Task: estimate the PBEsol on r2SCAN+rVV10 geometries result for a short-circuited Pt(111)/wurtzite Al0.67Sc0.33N(0001)/Pt(111) capacitor (8 cation planes thick, ordered alloy with zigzag chains of the rarer cation, fcc Pt strained to fit the film, single domain, with 1 N added for each outermost cation at its top interface, polarized away from the top interface) (remark: not checked against measurements; an interface reacted; includes any change in the interface's reconstruction).
Answer: uncorrected E_form relative to the stoichiometric interface, with the nitrogen chemical potential set by N2 at 0 K 1.32 eV per N added

Task: estimate the RPBE on r2SCAN+rVV10 geometries result for a short-circuited Mo(110)/wurtzite Al0.67Sc0.33N(0001)/Mo(110) capacitor (8 cation planes thick, ordered alloy with zigzag chains of the rarer cation, bcc Mo strained to fit the film, abrupt single-domain model, with 1 N added for each outermost cation at its top interface, polarized away from the top interface) (remark: not checked against measurements; an electrode reconstructed; includes any change in the interface's reconstruction).
Answer: uncorrected E_form relative to the stoichiometric interface, with the nitrogen chemical potential set by N2 at 0 K -0.13 eV per N added